First-principles data

With DFT (LDA), we obtain for Ge2 Hf1 N8 Si3 [Cm] an electron effective mass of 0.39 electron masses.
Calculations on the (11-20) surface of PtCuAl3 [P3m1] (6.4 Å film) with DFT-PBE yield a surface energy of 1.19 J/m².
With r2SCAN+rVV10, we obtain for Al5 Zn2 [C2/m] a density of states within about 0.4 eV of the Fermi level of 0.330 states/eV per atom.
Calculations on a thin (10-10)-oriented layer of Ti (~10 Å thick, outermost Ti replaced by Ta) with DFT-PBE yield a work function of 4.76 eV.